First-principles data

At the GGA-PBEsol level, tetragonal AlNbO4 (#109) shows a C13 of 152.3 GPa, a C33 of 451.9 GPa, a C44 of 109.5 GPa, a Voigt-Reuss-Hill Poisson ratio ν_VRH of 0.287, a polycrystalline P-wave velocity of 8.600 km s⁻¹ and a transverse elastic wave velocity in the polycrystal of 4.702 km s⁻¹. According to GGA-PBEsol, trigonal InAl5P4As2 (#156) has a C13 of 42.49 GPa, a C33 of 151.4 GPa, a C44 of 35.02 GPa, a Voigt-Reuss-Hill Poisson ratio ν_VRH of 0.279, an empirically predicted hardness H_V of 6.097 GPa and a polycrystalline P-wave velocity of 6.325 km s⁻¹. According to GGA-PBEsol, Li6OTe2 (P-3m1) has a C13 of 20.68 GPa, a C33 of 52.68 GPa, a C44 of 25.97 GPa, a Voigt-Reuss-Hill Poisson ratio ν_VRH of 0.244, a polycrystalline P-wave velocity of 4.284 km s⁻¹ and a transverse elastic wave velocity in the polycrystal of 2.494 km s⁻¹. According to GGA-PBEsol, CoPt2Ni2 (I4mm) has a C13 of 201.5 GPa, a C33 of 306.1 GPa, a C44 of 141.0 GPa, a maximum atom-resolved spin moment of 1.871 μ_B, a Voigt-Reuss-Hill Poisson ratio ν_VRH of 0.311 and a polycrystalline P-wave velocity of 5.087 km s⁻¹. At the GGA-PBEsol level, trigonal NaLaTe2 (#164) shows a C13 of 13.08 GPa, a C33 of 45.86 GPa, a C44 of 13.24 GPa, a Voigt-Reuss-Hill Poisson ratio ν_VRH of 0.266, a polycrystalline P-wave velocity of 3.064 km s⁻¹ and a transverse elastic wave velocity in the polycrystal of 1.730 km s⁻¹. According to rVV10, Hf2VSe4Te2 (P3m1) has a C13 of 12.73 GPa, a C33 of 43.08 GPa, a C44 of 11.66 GPa, a maximum atom-resolved spin moment of 1.373 μ_B and a Voigt-Reuss-Hill Poisson ratio ν_VRH of 0.263. At the r2SCAN meta-GGA level, CuCNTe (R3m) shows a C13 of 21.45 GPa, a C33 of 156.8 GPa, a C44 of 7.12 GPa, a Voigt-Reuss-Hill Poisson ratio ν_VRH of 0.341, a polycrystalline P-wave velocity of 3.897 km s⁻¹ and a transverse elastic wave velocity in the polycrystal of 1.912 km s⁻¹. At the SOGGA level, VRuCu2 (P4/mmm) shows a C13 of 168.6 GPa, a C33 of 305.1 GPa, a C44 of 132.5 GPa and a Voigt-Reuss-Hill Poisson ratio ν_VRH of 0.347. According to GGA-PBEsol, trigonal Sc2GaAl3N6 (#156) has a C13 of 89.91 GPa, a C33 of 532.9 GPa, a C44 of 137.1 GPa, a Voigt-Reuss-Hill Poisson ratio ν_VRH of 0.225, a polycrystalline P-wave velocity of 9.706 km s⁻¹ and a transverse elastic wave velocity in the polycrystal of 5.780 km s⁻¹. According to GGA-PBEsol, trigonal Ga2AlP2As (#156) has a C13 of 39.69 GPa, a C33 of 162.7 GPa, a C44 of 41.56 GPa, a Voigt-Reuss-Hill Poisson ratio ν_VRH of 0.253, an empirically predicted hardness H_V of 7.149 GPa and a polycrystalline P-wave velocity of 5.987 km s⁻¹. At the GGA-PBEsol level, hexagonal SrLiBi (#194) shows a C13 of 18.59 GPa, a C33 of 43.48 GPa, a C44 of 28.69 GPa, a Voigt-Reuss-Hill Poisson ratio ν_VRH of 0.176, a polycrystalline P-wave velocity of 3.386 km s⁻¹ and a transverse elastic wave velocity in the polycrystal of 2.123 km s⁻¹. According to GGA-PBEsol, tetragonal HfAlC2 (#123) has a C13 of 111.6 GPa, a C33 of 365.9 GPa, a C44 of 86.66 GPa, a Voigt-Reuss-Hill Poisson ratio ν_VRH of 0.269, a polycrystalline P-wave velocity of 6.518 km s⁻¹ and a transverse elastic wave velocity in the polycrystal of 3.667 km s⁻¹. According to rVV10, hexagonal TiVS2Te2 (#187) has a C13 of 19.62 GPa, a C33 of 48.80 GPa, a C44 of 6.19 GPa, a maximum atom-resolved spin moment of 0.913 μ_B and a Voigt-Reuss-Hill Poisson ratio ν_VRH of 0.352. According to GGA-PBEsol, tetragonal Sr2HfS4 (#139) has a C13 of 34.73 GPa, a C33 of 127.2 GPa, a C44 of 23.87 GPa, a median optical excitation energy of 4.333 eV, a Voigt-Reuss-Hill Poisson ratio ν_VRH of 0.292 and a polycrystalline P-wave velocity of 4.891 km s⁻¹. At the GGA-PBEsol level, trigonal ZrSi2O6 (#162) shows a C13 of 159.4 GPa, a C33 of 384.3 GPa, a C44 of 156.0 GPa, a Voigt-Reuss-Hill Poisson ratio ν_VRH of 0.265, a polycrystalline P-wave velocity of 9.710 km s⁻¹ and a transverse elastic wave velocity in the polycrystal of 5.492 km s⁻¹. At the GGA-PBEsol level, MnRh4 (I4/m) (remark: not the ground state) shows a C13 of 180.9 GPa, a C33 of 355.5 GPa, a C44 of 183.6 GPa, a maximum atom-resolved spin moment of 2.966 μ_B, a Voigt-Reuss-Hill Poisson ratio ν_VRH of 0.257 and a polycrystalline P-wave velocity of 6.093 km s⁻¹. At the GGA-PBEsol level, tetragonal TaRhZn2 (#99) shows a C13 of 141.5 GPa, a C33 of 183.2 GPa, a C44 of 101.0 GPa, a polarization-averaged intraband plasma energy of 2.788 eV, a Drude plasma frequency for light polarized in the basal plane of 2.685 eV and a c-axis Drude plasma frequency of 2.982 eV. According to GGA-PBEsol, rhombohedral SrAu2Ga (#166) has a C13 of 38.08 GPa, a C33 of 72.85 GPa, a C44 of 19.35 GPa, a polarization-averaged intraband plasma energy of 6.315 eV, a Drude plasma frequency for light polarized in the basal plane of 7.420 eV and a (ρλ)_avg over directions of 11.88 10⁻¹⁶ Ω m². According to GGA-PBEsol, tetragonal YHfTaO6 (#102) has a C13 of 137.3 GPa, a C33 of 436.9 GPa, a C44 of 78.28 GPa, a Voigt-Reuss-Hill Poisson ratio ν_VRH of 0.309, a polycrystalline P-wave velocity of 6.416 km s⁻¹ and a transverse elastic wave velocity in the polycrystal of 3.371 km s⁻¹. According to GAM, Li2LaGaO4 (I-42m) has a C13 of 62.81 GPa, a C33 of 77.72 GPa, a C44 of 45.71 GPa, a Voigt-Reuss-Hill Poisson ratio ν_VRH of 0.293, a polycrystalline P-wave velocity of 5.386 km s⁻¹ and a transverse elastic wave velocity in the polycrystal of 2.914 km s⁻¹. At the DFT-LDA level, trigonal KLi2LaP2 (#164) shows a C13 of 20.59 GPa, a C33 of 48.38 GPa, a C44 of 25.96 GPa, a Voigt-Reuss-Hill Poisson ratio ν_VRH of 0.186, a polycrystalline P-wave velocity of 4.966 km s⁻¹ and a transverse elastic wave velocity in the polycrystal of 3.085 km s⁻¹. At the GGA-PBEsol level, tetragonal MgTaRu2 (#123) shows a C13 of 106.9 GPa, a C33 of 251.3 GPa, a C44 of 79.49 GPa, a Voigt-Reuss-Hill Poisson ratio ν_VRH of 0.281, a polycrystalline P-wave velocity of 5.243 km s⁻¹ and a transverse elastic wave velocity in the polycrystal of 2.893 km s⁻¹. At the PBEsol+D3 level, trigonal In4P3As (#156) shows a C13 of 37.95 GPa, a C33 of 131.3 GPa, a C44 of 24.07 GPa, a Voigt-Reuss-Hill Poisson ratio ν_VRH of 0.306, an empirically predicted hardness H_V of 4.492 GPa and a polycrystalline P-wave velocity of 4.609 km s⁻¹. According to GGA-PBEsol, tetragonal HfLiNi (#107) has a C13 of 52.78 GPa, a C33 of 103.3 GPa, a C44 of 32.50 GPa, a polarization-averaged intraband plasma energy of 3.705 eV, a Drude plasma frequency for light polarized in the basal plane of 3.867 eV and a c-axis Drude plasma frequency of 3.356 eV. According to GGA-PBEsol, rhombohedral Ca4MgSe5 (#166) has a C13 of 34.84 GPa, a C33 of 93.90 GPa, a C44 of 40.70 GPa, a Voigt-Reuss-Hill Poisson ratio ν_VRH of 0.237, a polycrystalline P-wave velocity of 5.027 km s⁻¹ and a transverse elastic wave velocity in the polycrystal of 2.953 km s⁻¹. At the HSE06 hybrid DFT level, tetragonal MgPt2Al (#139) shows a C13 of 133.0 GPa, a C33 of 236.6 GPa, a C44 of 90.27 GPa, a Voigt-Reuss-Hill Poisson ratio ν_VRH of 0.308, a polycrystalline P-wave velocity of 4.685 km s⁻¹ and a transverse elastic wave velocity in the polycrystal of 2.467 km s⁻¹. According to HSE12, tetragonal VW3 (#123) has a C13 of 192.2 GPa, a C33 of 542.8 GPa, a C44 of 106.5 GPa, a Voigt-Reuss-Hill Poisson ratio ν_VRH of 0.314, a polycrystalline P-wave velocity of 5.404 km s⁻¹ and a transverse elastic wave velocity in the polycrystal of 2.814 km s⁻¹. At the GGA-PBEsol level, tetragonal GaAl6Sb7 (#119) shows a C13 of 39.97 GPa, a C33 of 79.51 GPa, a C44 of 37.15 GPa, a Voigt-Reuss-Hill Poisson ratio ν_VRH of 0.268, an empirically predicted hardness H_V of 4.434 GPa and a polycrystalline P-wave velocity of 4.580 km s⁻¹. According to rVV10, trigonal TaVMoS6 (#156) has a C13 of 13.06 GPa, a C33 of 52.79 GPa, a C44 of 12.24 GPa, a maximum atom-resolved spin moment of 0.810 μ_B and a Voigt-Reuss-Hill Poisson ratio ν_VRH of 0.259. According to GGA-PBEsol, tetragonal YCoSi (#129) has a C13 of 84.75 GPa, a C33 of 108.1 GPa, a C44 of 63.86 GPa, a maximum atom-resolved spin moment of 0.037 μ_B, a Voigt-Reuss-Hill Poisson ratio ν_VRH of 0.273 and a polycrystalline P-wave velocity of 5.481 km s⁻¹. At the GGA-PBEsol level, Al5As2Sb3 (I-4m2) shows a C13 of 45.40 GPa, a C33 of 86.89 GPa, a C44 of 40.66 GPa, a Voigt-Reuss-Hill Poisson ratio ν_VRH of 0.273, an empirically predicted hardness H_V of 4.848 GPa and a polycrystalline P-wave velocity of 5.026 km s⁻¹. At the GGA-PBEsol level, rhombohedral SrPbSe2 (#166) shows a C13 of 38.25 GPa, a C33 of 75.23 GPa, a C44 of 41.60 GPa, a Voigt-Reuss-Hill Poisson ratio ν_VRH of 0.263, a polycrystalline P-wave velocity of 3.665 km s⁻¹ and a transverse elastic wave velocity in the polycrystal of 2.077 km s⁻¹.